At the rev-vdW-DF2 level, the reaction Al(CH3CH(CH2)CH3)3* → Al(CH3CH(CH2)CH3)2* + CH3CH(CH2)CH3* on Al/Sc-terminated Al3Sc(111) precovered with 2.0 acac per nm² (2.03 nm² cell, acac: acetylacetonate) (remark: this method missed its lab check on clean surfaces' barriers; the layer rearranges into a higher form than its reference, and a lower one may exist) shows an activation barrier from the adsorbed reactant of 0.39 eV and an energy of the transition state relative to the gas-phase reactant of -0.56 eV.
According to r2SCAN+rVV10, the reaction CH3* + H* → CH4(g) (recombinative desorption) at two bonded surface atoms (Ga-CH3 and N-H) on otherwise uncovered (10-10) surface of Al0.5Ga0.5N (1.27 nm² supercell) (remark: one random arrangement of the alloy) has a zero-point correction to the activation barrier of -0.15 eV and a zero-point correction to the reaction energy (to the separated products) of -0.07 eV.
According to hybrid DFT (HSE06), hafnium incorporated on the yttrium sublattice paired with the oxygen self-interstitial in cubic yttrium oxide (lowest-energy structure taken separately for each charge) (remark: the supercell may bias an open shell's anisotropy; unreliable, as a carrier is only weakly bound; not checked against measurements) has a change in formation energy at a hydrostatic volume change of -1.5% (charge -2, Fermi level at the valence band top) of 57 meV, a change in formation energy at a hydrostatic volume change of +1.5% (charge -2, Fermi level at the valence band top) of -57 meV, a change in formation energy at -2% biaxial strain in the (001) plane in the most favourable orientation (charge -2, Fermi level at the valence band top) of 47 meV, a change in formation energy at +2% biaxial strain in the (001) plane in the most favourable orientation (charge -2, Fermi level at the valence band top) of -151 meV, a change in formation energy at -1% strain under uniaxial stress along [110] in the most favourable orientation (charge -2, Fermi level at the valence band top) of -12 meV and a change in formation energy at +1% strain under uniaxial stress along [110] in the most favourable orientation (charge -2, Fermi level at the valence band top) of -51 meV.
At the DFT (r2SCAN) level, an O atom (bonded to 4 In at 2.10 to 2.21 Å) in a-InGaO (In:Ga = 3:1) (pristine structure from quench run 8) (remark: such values missed their lab check; a learned potential made the glass) shows a quadrupole coupling C_Q of ¹⁷O of 2.67 MHz and a field-gradient asymmetry η of 0.81.
According to hybrid DFT (HSE06), boron incorporated on the magnesium sublattice paired with lithium incorporated on the magnesium sublattice in MgO (magnesium oxide) (lowest-energy structure taken separately for each charge) (remark: the supercell may bias an open shell's anisotropy; not checked against measurements) has a transition level above the valence band top at a hydrostatic volume change of -1.5% (0/-1) of 6.367 eV, a transition level above the valence band top at a hydrostatic volume change of +1.5% (0/-1) of 6.350 eV, a transition level above the valence band top at -2% biaxial strain in the (001) plane in the most favourable orientation (0/-1) of 6.337 eV, a transition level above the valence band top at -1% strain under uniaxial stress along [110] in the most favourable orientation (0/-1) of 6.321 eV and a transition level above the valence band top at +1% strain under uniaxial stress along [110] in the most favourable orientation (0/-1) of 6.300 eV.
According to r2SCAN molecular dynamics, the recoil ejection of SiBr from the surface of clean Si(100)-p(2×2) buckled-dimer surface after addition of 6.8 Br atoms per nm² (surface-normal impulse toward the vacuum on all of SiBr, linked to the slab by 3 Si–Si bonds, its Si located 2.10 Å below the uppermost atom, 1.18 nm² cell at 0 K) (remark: not checked against measurements) has an outward kinetic energy left to the SiBr once it has escaped (estimated after a recoil of 16.57 eV) of 6.32 eV, an outward kinetic energy left to the SiBr once it has escaped (estimated after a recoil of 17.5 eV) of 8.11 eV and an outward kinetic energy left to the SiBr once it has escaped (estimated after a recoil of 21.79 eV) of 13.54 eV.
According to PBEsol ΔSCF on r2SCAN+rVV10 geometries, a surface N atom (bonded to 2 H and Si, and to Hf of the adsorbate; donating an H bond to N; level with the adsorbate-free surface's top heavy atom; one of 2 alike) beside the adsorbed product of the step Hf-N-H* + TiCl4 → Hf-N-TiCl3* + HCl (earlier: HfCl4 binds at N-H and loses Cl as HCl, then NH3 replaces the grafted group's Cl with NH2, releasing HCl (three times)) on β-Si3N4(0001) (6.0 NH2/nm², 6.0 NH/nm²) (coverage = 0.67/nm2) (remark: its lab check passed, but had no case like this; the product may have lower forms) has a core-level N 1s binding energy (from the vacuum level of the adsorbate-free surface, calibrated to one measured line) of 402.19 eV and a core-level N 1s binding-energy shift (relative to the substrate's own line) of 1.64 eV.
According to HSE06 on r2SCAN geometries, BP (F-43m) at 3.12% C occupancy of the B site (1.3×10²¹ C atoms per cm³) (periodically repeated neutral dopants, lattice constants fixed at the undoped r2SCAN values, no SOC) (remark: this method missed its lab check; the mass is rough, as the band is strongly mixed) has an optical effective mass of the electrons of 0.417 m_e and a unscreened plasma energy of 2.10 eV.
According to DFT (r2SCAN), a Zn atom (bonded to 4 O; 3.56 Å from the defect) at an O vacancy (charge +2; the missing O was bonded to 4 Zn; nearest metals Zn at 2.2 Å, Zn at 2.2 Å, Zn at 2.3 Å, Zn at 2.6 Å and In at 2.9 Å) in amorphous In-Zn oxide (In:Zn = 1:5) (remark: not checked against measurements; a learned potential made the glass; without the cell's charged background, about 0.2 eV higher per unit of positive charge; with the core hole its sign may differ) has an initial-state Zn 1s binding-energy shift (relative to its element's mean in the defect-free film) of 0.12 eV and an initial-state Zn 1s binding-energy shift (relative to the same atom without the defect) of -0.02 eV.
According to DFT (r2SCAN), an extra Ti atom in amorphous Al3O3N (charge 0, mean over cells' lowest sites) (remark: this method missed its lab check; a learned potential made the glass) has a distance from Ti to its nearest atom of 2.05 Å.
At the hybrid DFT (HSE06) level, a Si vacancy near the Si3N4/Si(111) interface (Δz = 3.7 Å into Si from interface 1, site with coordination 4 (all Si)) (remark: one site in one model; the defect moves or rebonds away from this site) shows a net spin moment (charge state +1) of 1 μB, a shortest distance across the vacancy, Si-Si (charge state +1) of 3.17 Å and a largest Hirshfeld spin of one atom, on Si (charge state +1) of 0.48 μB.
According to r2SCAN with HSE06 band edges, sodium incorporated on the silicon sublattice in zircon-type ZrSiO4 (remark: the host's gap may be too narrow; the carriers probably lie mostly on the host's atoms) has a transition level above valence band (+3/+2) of 0.90 eV, a transition level below conduction band (+3/+2) of 5.55 eV, a transition level above valence band (+2/+1) of 1.16 eV, a transition level below conduction band (+2/+1) of 5.29 eV, a transition level above valence band (+1/0) of 1.66 eV and a transition level below conduction band (+1/0) of 4.79 eV.
At the RPBE ΔSCF on r2SCAN+rVV10 geometries level, a surface O atom (bonded to 2 Ir, and to Ti of the adsorbate; 0.3 Å above the adsorbate-free surface's top heavy atom) beside reacted TiBr4 (split into Br3Ti (on Ir and O) and Br (on Ir)) on Ir(111), with a quarter layer of O in fcc hollows (2×2) (coverage 0.98 per nm²) (remark: its lab check passed, but had no case like this; other products may be lower) shows a core-level O 1s binding energy (from the Fermi level, calibrated to one measured line) of 529.83 eV.
At the r2SCAN ΔSCF on r2SCAN+rVV10 geometries level, a Zn atom (in C2H5Zn; bonded to C, and to 3 O of the surface) of the adsorbed product of the step O-H* + ZnEt2 → O-ZnEt* + C2H6 on hydroxylated monoclinic HfO2(-111), with 2.3 terminal OH, 2.3 bridging OH and 2.3 H2O per nm² (coverage 0.76 per nm²) (remark: its lab check passed, but had no case like this; its calibration, in a metal, may not carry over; the product may have lower forms) shows a core-level Zn 2p3/2 binding energy (from the vacuum level of the adsorbate-free surface, calibrated to one measured line) of 1026.21 eV.
According to PBEsol + Landauer transport, the fcc Ir(111) / ~10 Å melt-quenched Ti3SiN4 / fcc Ir(111) junction (lowest-energy of 3 small samples, listed bottom to top, close-packed rows parallel, both leads aligned) (remark: the same calculation in r2SCAN missed its lab check on sharp joins of pure metals; a learned potential made the glass; the film has at least partly crystallized) has a specific resistance of 10.2 fΩ m², a mean electron reflection probability of 95.1 % and a Landauer conductance per area of 0.09364 ×10¹⁵ S/m².
According to LAK on r2SCAN geometries, a Zn atom (bonded to 4 O; 3.74 Å from the defect) at an O vacancy holding two H (charge 0; as two H on metals; the missing O was bonded to 1 In and 2 Zn; nearest metals Zn at 2.0 Å, In at 2.1 Å, Zn at 2.3 Å, In at 3.4 Å and In at 3.4 Å) in a-InZnO (In:Zn = 2:1) (remark: such values missed their lab check; a learned potential made the glass) has a quadrupole coupling C_Q of ⁶⁷Zn of 14.1 MHz.